First-principles data

## monoclinic Sr-Pd-Pt-Bi compound SrPdPtBi2 (P2_1/m, no. 11)
r2SCAN+rVV10 results
unscreened free-electron (Drude) plasma energy: 3.86 eV
minimum principal-axis bare plasma energy ħω_p,min: 2.98 eV
ħω of the lowest plasmon: 11.11 eV
−ε1/ε2 at 633 nm: 0.39
fraction of incident sunlight absorbed by an opaque specimen: 43 %
luminous transmittance T_lum for a 10 nm thin film: 44 %

## orthorhombic Sc-Cu-Al compound ScCuAl4 (Cmcm, no. 63)
r²SCAN results
unscreened free-electron (Drude) plasma energy: 3.77 eV
minimum principal-axis bare plasma energy ħω_p,min: 3.35 eV
ħω of the lowest plasmon: 15.33 eV
fraction of incident sunlight absorbed by an opaque specimen: 36 %
luminous transmittance T_lum for a 10 nm thin film: 12 %
hyperbolic bandwidth: 0.00 eV

## cubic Ba-Mg-Au compound BaMg3Au (Pm-3m, no. 221)
r²SCAN results
unscreened free-electron (Drude) plasma energy: 2.91 eV
ħω of the lowest plasmon: 7.95 eV
−ε1/ε2 at 633 nm: 0.02
fraction of incident sunlight absorbed by an opaque specimen: 47 %
luminous transmittance T_lum for a 10 nm thin film: 26 %
mean imaginary dielectric constant ε₂ due to interband transitions at wavelengths of 800 to 2500 nm: 21

## cubic Ba2SrSbO6 (Fm-3m, no. 225)
r²SCAN results
unscreened free-electron (Drude) plasma energy: 1.47 eV
ħω of the lowest plasmon: 1.05 eV
transparency window width above the plasmon energy: 0.00 eV
fraction of incident sunlight absorbed by an opaque specimen: 88 %
luminous transmittance T_lum for a 10 nm thin film: 98 %
mean imaginary dielectric constant ε₂ due to interband transitions at wavelengths of 800 to 2500 nm: 1.9